DFT results

Within r2SCAN meta-GGA, an O atom (bonded to 3 Ga; 3.76 Å from the defect) at interstitial H (charge -1; as a hydroxyl; nearest metals Ga at 2.4 Å, Ga at 2.4 Å, In at 2.5 Å, In at 2.6 Å and Ga at 3.0 Å) in amorphous indium gallium oxide with an atomic In:Ga ratio of 1:5 (remark: not checked against measurements; a learned potential made the glass; metals trap two of the electrons, and in HSE06 such forms are almost never as stable as charge +1; without the cell's charged background, about 0.2 eV higher per unit of positive charge; with the core hole its sign may differ) is found to have an initial-state contribution to the O 1s binding energy shift from the average over O atoms in the defect-free film of -0.39 eV and a change in the atom's initial-state O 1s binding energy on introducing the defect of 0.22 eV.